DFT results

(0001)-oriented corundum-type indium sulfide surface, slab thickness = 8.8 Å by PBEsol -> surface energy σ 0.1 J m⁻²
(10-10)-oriented HfMnGe surface (space group #189), slab thickness = 22.6 Å by SevenNet-0 (machine-learned potential) -> surface energy σ 1.9 J m⁻²
tetragonal WSi2 (space group I4/mmm), (001) surface, 11.8 Å film by PBE -> surface energy σ 2.5 J m⁻²
(010)-oriented m-zirconia surface, slab thickness = 7.9 Å by RPBE (remark: doubtful: it includes the strain energy of another functional's geometry) -> surface energy σ 2.1 J m⁻² [experiment: ZrO2 (monoclinic, P21/c): mean surface energy 2.9 J/m² (surface enthalpy, hydrated surface, averaged over facets, calorimetry on nanoparticles)]